Calculated properties

* hydroxylated α-Al2O3 (0001) facet with bridge-bonded OH at a surface concentration of 15.3/nm², Nb atom (bonded to 5 Cl, and to O of the surface) of intact adsorbed NbCl5, adsorbed at an areal density of 0.73/nm²: r2SCAN ΔSCF on r2SCAN+rVV10 geometries (remark: not checked against measurements; a bond of the surface opens; less sure for a transition metal in a compound) initial-state Nb 3d5/2 chemical shift referenced to Nb bonded to 5 Cl atoms in the free NbCl5 molecule -1.33 eV
* monoclinic hafnium dioxide, nitrogen-strontium pair (NO–SrHf), charge +2, spin 1/2, on the O site with 3 Hf at a mean 2.08 Å, about C1 symmetry, nucleus: O with 1 N at 1.34 Å, 2 Hf at 2.14 to 2.36 Å and 1 Sr at 2.37 Å, 1.34 Å from the atom with the most spin: r2SCAN on HSE06 geometries (remark: in a test radical the isotropic part was over 25% off the all-electron value) a_iso(¹⁷O) -23.5 MHz, anisotropic part b of the ¹⁷O hyperfine interaction (A∥ = a_iso + 2b) -25.0 MHz
* SiO2(101) (α-cristobalite, 4.9 single silanols/nm²), band of the Si-O stretch of OH bonded to Hf and Si (one mode per cell) at the reacting site after the step O-HfCl3* + glycol → O-HfCl2(OCH2CH2OH)* + HCl (earlier: HfCl4 binds at O-H and loses Cl as HCl), A_cell = 1.6 nm²: GGA-PBEsol (remark: not checked against measurements; another conformer than in r2SCAN+rVV10; the product may have lower forms) absolute IR intensity A per cell (E-field perpendicular to the surface) 44 km/mol
* wurtzite aluminum nitride, silicon-zirconium pair (SiAl–ZrAl), charge +1, spin 1/2, about C1 symmetry, nucleus: Al with 4 N at 1.86 to 1.89 Å, 3.14 Å from the atom with the most spin: DD-PBE0 on HSE06 geometries aluminum-27 nuclear quadrupole coupling eQV_zz/h -2.09 MHz, spin-up minus spin-down electron count in the atom's Voronoi cell 0.011 electrons
* Ge-O bond breaking by OH⁻(aq) in GeO2 modeled as a Ge(OGeH3)2(OH)-OGeH3 cluster, microsolvated by 3 extra waters, 1 mol/L etchant, associative route: ωB97M-V/C-PCM//B3LYP-D4 (remark: this method missed its lab check) Δ‡G at 25 °C (greatest increase from the reactants or any preceding local minimum) 35.4 kJ mol⁻¹, log10 of the per-bond transition state theory rate in s⁻¹ at 25 °C in 1 M etchant 6.6
* clean Ir(111), ordered monolayer of the thiol C11H24OS (R-SH → RS* + ½ H2, R = 11-hydroxyundecyl), molecular coverage 5.24 nm⁻², 1 per periodic cell: rev-vdW-DF2 tail gauche bond count 0 per cell, average number of bonds between adsorbate and surface, Nb 2 per molecule, average distance from the adsorbate's S to the surface Ir atoms it is bonded to 2.35 Å
* hydrogenated amorphous silicon, with 10% H (modelled as H12Si108), reaction Si-Si + H2S → Si-SH + H-Si of one molecule with one Si-Si bond, at one 2.29 Å bond picked as typical, with the attacked Si bonded to 1 H and 3 Si, and the leaving Si to 4 Si at angles of 103°, 113° and 123° to the bond, with the molecule beside it, before it reacts: r2SCAN+rVV10 (remark: a learned potential made the glass) distance d between the Si at the site of attack and the leaving Si 2.29 Å, distance between the attacked Si and the S of the molecule 4.43 Å, distance d(S–H) between the molecule's S and the H being transferred 1.34 Å, Si···H distance (leaving atom to transferred atom) 4.84 Å
* anatase TiO2 with 1 Ti replaced by C in a supercell of 16 formula units, stress-free, space group P1, the ideal anatase cell's axes a ≤ b: GGA-PBEsol (remark: not checked against measurements; includes local shifts around the defects) average Ti polar off-centering along a 0.010 Å, average b-axis polar displacement of titanium atoms 0.010 Å, average Ti polar off-centering along c 0.011 Å